## rhombohedral ordered Cd0.5Zn0.5O [R3m, No. 160], at 8 GPa
PET-OMat-S (machine-learned potential) results
lowest optical phonon at the zone centre (negative if imaginary): 50.38 cm⁻¹

## Nd2O2Te [P-3m1]
MACE-MPA-0 (machine-learned potential) results
lowest optical phonon at the zone centre (negative if imaginary): 83.26 cm⁻¹

## VTaO4 [P-4m2]
SevenNet-l3i5 (machine-learned potential) results
lowest optical phonon at the zone centre (negative if imaginary): -111.0 cm⁻¹

## monoclinic ScIn4GaN6 [C2/m, No. 12]
PBEsol results
lowest optical phonon at the zone centre (negative if imaginary): 63.54 cm⁻¹

## hcp Zr
vdW-DF results
lowest optical phonon at the zone centre (negative if imaginary): 74.82 cm⁻¹

## Pb3ZrHf2O9 [P4/mmm]
SevenNet-l3i5 (machine-learned potential) results
lowest optical phonon at the zone centre (negative if imaginary): -119.6 cm⁻¹

## tetragonal PbSrTa2O6 [P4/mmm, No. 123]
MACE-MPA-0 (machine-learned potential) results
lowest optical phonon at the zone centre (negative if imaginary): 53.48 cm⁻¹

## orthorhombic ordered In0.75Al0.25P0.5Sb0.5 [Amm2, No. 38]
PBE results
lowest optical phonon at the zone centre (negative if imaginary): 35.03 cm⁻¹

## cubic Cs2PdAuF6 [Fm-3m, No. 225]
PET-MAD-S 1.6 (machine-learned potential) results
lowest optical phonon at the zone centre (negative if imaginary): 62.88 cm⁻¹

## trigonal InAlNSb [P3m1, No. 156], +1% uniaxial strain along [0001]
LDA results
lowest optical phonon at the zone centre (negative if imaginary): 63.85 cm⁻¹

## tetragonal Pb4SnTe5 [I4/mmm, No. 139]
PBEsol results
lowest optical phonon at the zone centre (negative if imaginary): 18.42 cm⁻¹

## LaH2 [Fm-3m], on the lattice of LuH2
rev-vdW-DF2 results
lowest optical phonon at the zone centre (negative if imaginary): 1230 cm⁻¹

## rhombohedral SrGeO3 [R32, No. 155]
rigid-ion Morse (force field) results
lowest optical phonon at the zone centre (negative if imaginary): 49.16 cm⁻¹

## hexagonal CdS [P63mc, No. 186]
PBE results
lowest optical phonon at the zone centre (negative if imaginary): 20.59 cm⁻¹

## LaBiIn2O6 [P-3m1]
MACE-MPA-0 (machine-learned potential) results
lowest optical phonon at the zone centre (negative if imaginary): 40.95 cm⁻¹

## monoclinic ordered Ta0.25Nb0.75C [C2/m, No. 12]
MACE-MPA-0 (machine-learned potential) results
lowest optical phonon at the zone centre (negative if imaginary): 103.6 cm⁻¹

## monoclinic ordered Sn0.5Si0.5O2 [P21/c, No. 14], at 4 GPa
PBEsol results
lowest optical phonon at the zone centre (negative if imaginary): 137.8 cm⁻¹
mean electronic relative permittivity: 4.020
long-wavelength refractive index (mean over directions): 2.005

## HfSiO4 [Cmmm], -3% biaxial strain in the (001) plane, other dimensions held
PET-OMAD-S (machine-learned potential) results
lowest optical phonon at the zone centre (negative if imaginary): 61.31 cm⁻¹

## tetragonal rutile SnO2, +1.5% uniaxial strain along [001], other dimensions held
PBE results
lowest optical phonon at the zone centre (negative if imaginary): 117.9 cm⁻¹

## monoclinic Cu6SeS5 [Cm, No. 8]
PET-OMat-S (machine-learned potential) results
lowest optical phonon at the zone centre (negative if imaginary): 17.98 cm⁻¹

## pyrite-type GeO2, at 6 GPa
PBEsol results
lowest optical phonon at the zone centre (negative if imaginary): 180.8 cm⁻¹

## trigonal CuMnSe2 [P3m1, No. 156]
PET-OMat-S (machine-learned potential) results
lowest optical phonon at the zone centre (negative if imaginary): 40.15 cm⁻¹

## SiO2 [P6322], at 4 GPa
non-SCC DFTB (tight binding) results
lowest optical phonon at the zone centre (negative if imaginary): -42.46 cm⁻¹

## WO3 [Pm-3m], +2% uniaxial strain along [001], other dimensions held
PBE results
lowest optical phonon at the zone centre (negative if imaginary): -390.1 cm⁻¹

## rhombohedral TaWCo3Cu [R3m, No. 160]
EAM (force field) results
lowest optical phonon at the zone centre (negative if imaginary): 64.56 cm⁻¹

## cubic Nb6HgSn [Pm-3, No. 200]
MACE-MPA-0 (machine-learned potential) results
lowest optical phonon at the zone centre (negative if imaginary): 73.93 cm⁻¹

## tetragonal PbSnO2Se [I4mm, No. 107]
SevenNet-0 (machine-learned potential) results
lowest optical phonon at the zone centre (negative if imaginary): -68.52 cm⁻¹

## antiperovskite Ca3SnO, +1.5% biaxial strain in the (001) plane, other dimensions held
PBE results
lowest optical phonon at the zone centre (negative if imaginary): 102.2 cm⁻¹

## cubic Hf3N4 [I-43d, No. 220]
PBEsol results
lowest optical phonon at the zone centre (negative if imaginary): 57.38 cm⁻¹
mean electronic relative permittivity: 6.532
long-wavelength refractive index (mean over directions): 2.556
birefringence (extraordinary less ordinary index): 0.000

## cubic TiMoIr4 [F-43m, No. 216]
PET-OMat-S (machine-learned potential) results
lowest optical phonon at the zone centre (negative if imaginary): -106.7 cm⁻¹

## tetragonal KMn2As2 [I4/mmm, No. 139]
MACE-MPA-0 (machine-learned potential) results
remark: not the ground state
lowest optical phonon at the zone centre (negative if imaginary): 87.29 cm⁻¹

## GaBP2 [P3m1]
vdW-DF-C09 results
lowest optical phonon at the zone centre (negative if imaginary): 111.1 cm⁻¹